O-precovered Ru(0001) (0.25 ML, hcp sites, 2×2), Br atom (bonded to H, and to Ru of the surface; donating an H bond to O) of intact adsorbed HBr, surface concentration Γ = 0.99 nm⁻² by PBEsol ΔSCF on r²SCAN+rVV10 geometries (remark: at best metastable, as a reacted form is lower) => bromine 3d5/2 electron binding energy below the Fermi level after calibration against a single experimental peak 70.44 eV
amorphous Al2O3 with 7.2 OH groups/nm², Br atom (bonded to Al of the surface) of reacted SiBr4 (split into Br3HOSi (with OH from the slab, with no bond to the surface) and Br (on Al)), surface concentration Γ = 0.90 nm⁻² by PBEsol ΔSCF on r²SCAN+rVV10 geometries (remark: its lab check passed, but had no case like this; one small patch, and a learned potential made the glass; the surface is metastable, as it has a lower form; other products may be lower) => Br 3d5/2 XPS binding energy referred to the vacuum level of the surface before adsorption and calibrated to a single measured peak 73.88 eV
amorphous SiO2 with 4.1 OH groups/nm², Br atom (bonded to Hf; accepting an H bond from O; one of 4 alike) of intact adsorbed HfBr4, surface concentration Γ = 0.69 nm⁻² by r²SCAN ΔSCF on r²SCAN+rVV10 geometries (remark: its lab check passed, but had no case like this; one small patch, and a learned potential made the glass; the surface is metastable, as it has a lower form) => Br 3d5/2 XPS binding energy referred to the vacuum level of the surface before adsorption and calibrated to a single measured peak 74.45 eV
amorphous Si3N4 with 4.3 NH2 and 4.3 NH per nm², Br atom (no bond to the surface; accepting 3 H bonds from N) of reacted HBr (split into Br (with no bond to the surface) and H (on N)), coverage 0.86 per nm² by HSE06 ΔSCF on r²SCAN+rVV10 geometries (remark: its lab check passed, but had no case like this; one small patch, and a learned potential made the glass; the surface is metastable, as it has a lower form; other products may be lower) => Br 3d5/2 XPS binding energy referred to the vacuum level of the surface before adsorption and calibrated to a single measured peak 71.28 eV
pristine RuAl (110) facet, Br atom (bonded to 2 Ru and Al of the surface; one of 2 alike) of reacted SiBr4 (split into BrSi (on Ru), 2 × Br (on Al and Ru) and Br (on Ru)), surface concentration Γ = 1.00 nm⁻² by PBEsol ΔSCF on r²SCAN+rVV10 geometries (remark: its lab check passed, but had no case like this; other products may be lower) => bromine 3d5/2 electron binding energy below the Fermi level after calibration against a single experimental peak 69.16 eV
bare NiAl(110), Br atom (bonded to Al and 2 Ni of the surface; one of 2 alike) of reacted Br2 (split into 2 × Br (on Al and Ni)), coverage 1.08 per nm² by r²SCAN ΔSCF on r²SCAN+rVV10 geometries (remark: its lab check passed, but had no case like this; other products may be lower) => bromine 3d5/2 electron binding energy below the Fermi level after calibration against a single experimental peak 69.27 eV
Si0.5Ge0.5(100)-(2×1):H with one H per dimer atom, Br atom (bonded to Si of the surface) of reacted Br2 (split into Br (on Ge) and Br (on Si)), surface concentration Γ = 0.82 nm⁻² by PBEsol ΔSCF on r²SCAN+rVV10 geometries (remark: its lab check passed, but had no case like this; one random arrangement of the alloy; other products may be lower) => Br 3d5/2 XPS binding energy referred to the vacuum level of the surface before adsorption and calibrated to a single measured peak 74.02 eV
Mo(110), with half a layer of O in threefold hollows (2×1), Br atom (bonded to 3 Mo of the surface) of reacted HBr (split into Br (on Mo) and H (on Mo)), coverage 0.89 per nm² by r²SCAN ΔSCF on r²SCAN+rVV10 geometries (remark: other products may be lower) => bromine 3d5/2 electron binding energy below the Fermi level after calibration against a single experimental peak 69.12 eV
bare W(110), Br atom (bonded to Hf, and to 2 W of the surface; one of 2 alike) of intact adsorbed HfBr4, coverage 0.88 per nm² by RPBE ΔSCF on r²SCAN+rVV10 geometries (remark: its lab check passed, but had no case like this; at best metastable, as a reacted form is lower) => bromine 3d5/2 electron binding energy below the Fermi level after calibration against a single experimental peak 69.82 eV
dimerized Si(100) (2×1) with a monolayer of H, one on each dimer atom, Br atom (bonded to Si of the surface; one of 2 alike) of reacted Br2 (split into 2 × Br (on Si)), surface concentration Γ = 0.85 nm⁻² by HSE06 ΔSCF on r²SCAN+rVV10 geometries (remark: its lab check passed, but had no case like this; other products may be lower) => Br 3d5/2 XPS binding energy referred to the vacuum level of the surface before adsorption and calibrated to a single measured peak 74.03 eV
bare Al(111) slab, Br atom (bonded to Al of the surface) of reacted HBr (split into Br (on Al) and H (on Al)), surface concentration Γ = 0.91 nm⁻² by r²SCAN ΔSCF on r²SCAN+rVV10 geometries (remark: its lab check passed, but had no case like this; other products may be lower) => bromine 3d5/2 electron binding energy below the Fermi level after calibration against a single experimental peak 68.39 eV
bare Cu(111) slab, Br atom (in Br3Si; bonded to Si) of reacted SiBr4 (split into Br3Si (on Cu) and Br (on Cu)), surface concentration Γ = 1.14 nm⁻² by r²SCAN ΔSCF on r²SCAN+rVV10 geometries (remark: its lab check passed, but had no case like this; other products may be lower) => bromine 3d5/2 electron binding energy below the Fermi level after calibration against a single experimental peak 69.15 eV
gaseous bromine trifluoride (BrF3), Br atom (bonded to 3 F), free gas-phase molecule by RPBE ΔSCF on r²SCAN+rVV10 geometries => Br 3d5/2 core ionization energy (vacuum-level reference, calibrated using one measured peak) 81.77 eV, Br 3d5/2 core-level shift with respect to H-bound Br in gaseous HBr 4.41 eV
amorphous InGaZnO4 with 6.9 OH groups/nm², Br atom (bonded to Ga of the surface; accepting an H bond from O) of reacted HBr (split into Br (on Ga) and H (on O)), surface concentration Γ = 0.86 nm⁻² by PBEsol ΔSCF on r²SCAN+rVV10 geometries (remark: its lab check passed, but had no case like this; one small patch, and a learned potential made the glass; the surface is metastable, as it has a lower form; other products may be lower) => Br 3d5/2 XPS binding energy referred to the vacuum level of the surface before adsorption and calibrated to a single measured peak 74.07 eV
gaseous tantalum pentabromide (TaBr5), Br atom (bonded to Ta; Br-Ta 2.48 Å; one of 2 alike), free gas-phase molecule by PBEsol ΔSCF on r²SCAN+rVV10 geometries (remark: its lab check passed, but lacked some of these elements) => Br 3d5/2 core ionization energy (vacuum-level reference, calibrated using one measured peak) 75.58 eV, Br 3d5/2 core-level shift with respect to H-bound Br in gaseous HBr -1.78 eV
bare monoclinic HfO2(-111), Br atom (bonded to Hf of the surface) of reacted HBr (split into Br (on Hf) and H (on O)), coverage 0.76 per nm² by r²SCAN ΔSCF on r²SCAN+rVV10 geometries (remark: its lab check passed, but had no case like this; other products may be lower) => Br 3d5/2 XPS binding energy referred to the vacuum level of the surface before adsorption and calibrated to a single measured peak 73.71 eV